Crystal & Space group & Case & Functional & Remark & Result \\
\hline
Ba6N2P & C2/m & - & PBEsol & doubtful: it relaxed to a cell whose proportions differ from the given one's by over 8% & formation energy -0.60 eV/atom \\
Hf2NiPdTi2 & Pmn2_1 & - & HSE06 & doubtful: it includes the strain energy of another functional's geometry & formation energy -0.38 eV/atom \\
Mo3W & Fm-3m & - & PBEsol & - & K0 290 GPa \\
AgScSe2(10-10) & P-3m1 & d_slab = 6.7 Å & LDA & doubtful: it includes the strain energy of another functional's geometry & surface energy 0.70 J/m² \\
Ga5Ti3 & Pmmm & tantalum on the titanium site (TaTi) (next to 8 Ga and 4 Ti), sublattice concentration 1/12 & PET-OMat-S (machine-learned potential) & - & substitution energy E_sub 0.67 eV \\
GeTi2 & P4/nmm & neutral interstitial hydrogen (H_i), 24 atoms per supercell & r2SCAN & - & mean density of states in a window of roughly ±0.4 eV centred on EF 0.797 states/eV per atom \\
C3HfTi5 & C2/m & scandium on the hafnium site (ScHf), sublattice concentration 1/4 & PET-MAD-S 1.6 (machine-learned potential) & - & substitution energy E_sub 0.37 eV \\
Hf2Sc8Zr & P-1 & titanium on the scandium site (TiSc) (next to 2 Hf, 9 Sc and 1 Zr), sublattice concentration 1/24 & HSE06 & - & mean density of states in a window of roughly ±0.4 eV centred on EF 1.064 states/eV per atom \\
As2SbSn4 & I-42m & indium on the antimony site (InSb), sublattice concentration 1/5 & SevenNet-l3i5 (machine-learned potential) & - & substitution energy E_sub 0.40 eV \\
Pt2ScSi2(100) & P4/nmm & d_slab = 9.7 Å & HSE06 & doubtful: it includes the strain energy of another functional's geometry & surface energy 1.68 J/m² \\
PtTe & R-3m & vanadium on the platinum site, sublattice concentration 1/14 & r²SCAN+rVV10 & - & substitution energy E_sub 0.46 eV \\
Mg14ZnSi & P-6m2 & - & HSE06 & - & mean density of states in a window of roughly ±0.4 eV centred on EF 0.350 states/eV per atom \\
Ir4Ni5(100) & I4/mmm & d_slab = 7.8 Å & PBEsol & - & E_vac − EF 4.80 eV \\
BiSbSeTe2 & Cm & freestanding sheet, 1 layer thick & HSE06+D3(BJ) & - & theoretical bandgap 1.08 eV \\
C3Ru2Ti5 & R-3m & neutral ruthenium vacancy (VRu), 40-site supercell, all Δμ = 0 relative to the elemental phases & r2SCAN & - & defect formation enthalpy ΔHf 1.85 eV \\
Ga2In2STe3 & R3m & neutral tellurium-on-indium antisite (TeIn) (next to 3 S and 3 Te), 32 atoms per supercell & LDA & - & mean density of states in a window of roughly ±0.4 eV centred on EF 0.401 states/eV per atom \\
Al2In3NP4(010) & Cm & d_slab = 3.9 Å & HSE12+SOC & - & conduction band minimum below the vacuum level 3.22 eV \\
Ag2Pt2Ta & Cm & - & r2SCAN & - & atomic volume 16.2 A^3/atom \\
MgLaSn & P4/nmm & - & optB88-vdW & - & atomic volume 28.6 A^3/atom \\
MgSrZn(101) & P4/nmm & d_slab = 7.9 Å & r²SCAN+rVV10+SOC & - & mean density of states in a window of roughly ±0.2 eV centred on EF 0.748 states/eV per atom \\
Sn3Se4 & C2/m & - & MACE-MPA-0 (machine-learned potential) & without LO-TO splitting & maximum zone-center phonon frequency (no LO-TO splitting) 159 cm⁻¹ \\
MgZnC2N4 & P2/m & - & mBJ & - & average electron effective mass 0.69 m_e \\
CsCl-type AlDy(110) & - & d_slab = 5.0 Å & PBEsol & - & surface energy 1.00 J/m² \\
AlAu2GaGe2Se8 & C2 & - & r2SCAN & - & atomic volume 25.0 A^3/atom \\